Calculated properties

According to PBEsol, Ga3PAs2 [P63mc] has an E_rel (reference: P3m1 ordering, 33% unlike pairs) of -0.005 meV per atom.
At the PBE+D3(BJ) level, CuPt-ordered GaP0.5As0.5 (remark: doubtful: it includes the strain energy of another functional's geometry) shows an E_rel (reference: P3m1 ordering, 33% unlike pairs) of 0.057 meV per atom.
According to rigid-ion Morse (force field), Mg2ZnO3 [P63mc] has an E_rel (reference: P3m1 ordering, 33% unlike pairs) of -0.007 meV per atom.
At the SevenNet-0 (machine-learned potential) level, CuZn2O3 [P3m1] (P3m1 order with 17% unlike pairs) shows an E_rel (reference: P3m1 ordering, 33% unlike pairs) of -17.19 meV per atom.
According to PBE, ordered Cd0.5Hg0.5S [P3m1] (P3m1 order with 17% unlike pairs) (remark: doubtful: it includes the strain energy of another functional's geometry) has an E_rel (reference: P3m1 ordering, 33% unlike pairs) of -0.792 meV per atom.
At the HSE06 level, ordered Sn0.25Si0.25Ge0.5 [P3m1] (P3m1 order with 17% unlike pairs) (remark: doubtful: it includes the strain energy of another functional's geometry) shows an E_rel (reference: P3m1 ordering, 33% unlike pairs) of -1.072 meV per atom.
According to SCAN, Ga2AlN3 [P3m1] (P3m1 order with 17% unlike pairs) (remark: doubtful: it includes the strain energy of another functional's geometry) has an E_rel (reference: P3m1 ordering, 33% unlike pairs) of -0.012 meV per atom.
According to WC, Zn3S2Se [P3m1] (P3m1 order with 17% unlike pairs) has an E_rel (reference: P3m1 ordering, 33% unlike pairs) of 0.060 meV per atom.